According to HSE06, trigonal Al2 Mg2 Te5 [P-3m1, #164] has a theoretical Eg^dir of 1.52 eV, a theoretical SOC-corrected band gap of 1.15 eV and a theoretical smallest direct gap including spin–orbit coupling (SOC) of 1.24 eV.

According to r2SCAN, Zr2Ga2Al [C2/m] has a resistivity–mean free path product along the worst axis of 34.1 ×10⁻¹⁶ Ω m².